Simulation summary

compound & symmetry & case & functional & remark & result \\
\hline
α-quartz SiO2 & P3221 & interstitial F next to interstitial H, net spin 1 μB at charge +1 and 0 μB at charge 0, in a metastable form at charge +1 & HSE06 hybrid DFT & one charge would lose its carrier to a band; from an extrapolated curve; such values missed their lab check & relaxation energy (charge +1, from the geometry of charge 0) 1.00 eV; Huang Rhys factor (charge +1, from the geometry of charge 0) 31 \\
Sn–O bond cleavage in Sn(OH)3-OSn(OH)3 (a cluster model of SnO2) by F⁻ in aqueous solution & - & extra explicit waters: 2, etchant: 1 M, path: new group binds to the metal first & r2SCAN-D4/SMD//B3LYP-D4 & this method missed its lab check; the change with temperature is unreliable; the metal has fewer neighbors than in many solids, so may react far more easily than its film; the metal may hold too few waters; ωB97M-V's barriers on metals are below measured ones; forms with a further bridge, which can be much lower, were left out & log10 of the Eyring rate per bond in s⁻¹ (80 °C, 1 mol/L of etchant) 6.2 \\
interstitial F in a-InGaZnO4 at a reduced density of 5.53 g/cm³ & - & mean over 4 sites with 1 In + 1 Ga around the defect's anion, Fermi level at the conduction band minimum, against ½F2 & HSE06 hybrid DFT & a learned potential made the glass; not checked against measurements & formation energy (charge -1) -3.25 eV \\
gaseous MgFCl & - & name: chlorofluoromagnesium & ωB97X-D3(BJ) & - & zero-point energy 0.092 eV \\
the gas-phase dissociation Zr(SH)2⁺ → Zr(SH) + SH⁺ & - & - & ωB97M-V//ωB97X-D3(BJ) & not checked against measurements; a ground state's spin is unsure & dissociation energy at 0 K 7.70 eV \\
amorphous HfO2 surface bearing 6.7 OH groups per nm² & - & methoxytrimethylsilane adsorbed, 1.19 nm² supercell & r2SCAN+rVV10 & one patch of a glass that a learned potential made & shortest distance from the molecule's O to the surface's Hf 2.39 Å; net Bader charge of the adsorbed molecule 0.01 e \\
the gas-phase ion-pair formation e⁻ + SiH2(tBu) → SiH(tBu)⁺ + H⁻ + e⁻ & - & - & PBE0-D3(BJ)//ωB97X-D3(BJ) & not checked against measurements & thermochemical threshold energy at 0 K 9.93 eV \\
aqueous-phase reaction between H2O2 and Si(GeH3)4 forming H2O and Si(GeH3)3(OGeH3) & - & 1 M undissociated species in pure water, implicit solvent only & DLPNO-CCSD(T)/CBS//B3LYP-D4 plus ωB97M-V/SMD solvation & checked against only a few measurements & Gibbs energy of reaction at 25 °C -405.2 kJ/mol \\
epitaxial Cu strained to the in-plane lattice of Pd(110) & - & - & r2SCAN+rVV10 & this method missed its lab check on wetting; the program warned about an electronic state; the slab's magnetism may be an artefact & energy per atom to add monolayer 1 from the unstrained bulk metal (negative if it wets) -0.23 eV; energy per atom to add monolayer 2 from the unstrained bulk metal 0.21 eV; change in surface energy from the first monolayer, against the bulk metal -0.34 J/m²; binding energy per atom of the first monolayer against free atoms (positive if bound) 4.36 eV; energy per atom to bury the first monolayer under the substrate's top layer 0.10 eV \\
Ni(iPr-amd)2 adsorbed on Al/Ni-terminated NiAl(110) precovered with 8.5 H per nm² & - & 1.64 nm² cell, iPr-amd: N,N'-diisopropylacetamidinate & RPBE//rev-vdW-DF2 & the same calculation in rev-vdW-DF2 missed its lab check on clean surfaces; it binds differently on the clean surface & change in adsorption energy from the clean surface (positive if weaker) 0.94 eV \\
e + YH → Y+ + H- + e (ion-pair production, gas phase) & - & - & r2SCAN-D4//ωB97X-D3(BJ) & not checked against measurements; a ground state's spin is unsure & thermochemical threshold energy at 0 K 7.99 eV \\
(111) face of bare gold & - & ordered monolayer of the phosphonic acid C4H11O3P (R-PO(OH)2 → RPO3H* + ½ H2, R = butyl), grafting density 3.43 molecules/nm², 1 per simulation cell & BEEF-vdW on rev-vdW-DF2 geometries & not checked against measurements; without the herringbone reconstruction & reaction energy per molecule (from the uncoated surface and the gas, negative if favourable) -0.23 eV; work function of the uncoated surface 5.35 eV \\
electron-induced dipolar dissociation of gaseous IrH(PF3) into IrH⁺ and PF3⁻ & - & - & r2SCAN-D4//ωB97X-D3(BJ) & not checked against measurements; includes a large, rough spin-orbit shift & thermochemical threshold energy at 0 K 11.52 eV \\
Ir2Ca2Si & C2/c & relaxed using the r2SCAN functional, b the shortest axis and a the longest & LAK & - & mean Fermi velocity 5.06 ×10⁵ m/s \\
diamond cubic Si & Fd-3m & Bi on Si's site next to interstitial Cl, charge 0, atom: Cl with 1 Si at 2.09 Å and 1 Bi at 2.71 Å, part of the defect & PBEsol ΔSCF on r2SCAN geometries & such values missed their lab check, which had only other elements; one k-point can split like atoms by about 0.3 eV & core-level Cl 2p binding-energy shift (relative to interstitial Cl at charge +1) -1.35 eV \\
ZrSiO4 & I4_1/amd & hydrogen–hydrogen defect pair (H_i–H_i), lowest-energy configuration for each charge state & HSE06 hybrid DFT & the pair may not be bound; not checked against measurements & transition level above valence band (0/-2) 5.62 eV; pressure coefficient of the transition level's height above the valence band (0/-2) 11 meV/GPa; pressure coefficient of the transition level's depth below the conduction band (0/-2) 17 meV/GPa \\